Simulation summary

Q: What does hybrid DFT (HSE06) give for Be on Al's site next to Ti on Al's site in wurtzite AlN (space group P63mc) (charge -1, spin 1/2, about Cs symmetry, nucleus: N with 1 Be at 1.83 Å, 2 Al at 1.85 Å and 1 Ti at 1.91 Å, 1.91 Å from the atom with the most spin)?
A: The ¹⁴N isotropic hyperfine coupling constant is -3.27 MHz, the ¹⁴N dipolar HFCC A_dip (A∥ = A_iso + 2A_dip) is 0.22 MHz, the ¹⁴N NQCC is -1.13 MHz, the η is 0.23, the local spin population from Voronoi analysis is -0.012 electrons and the l = 0 projected spin population in the atom's PAW sphere is -0.001 electrons.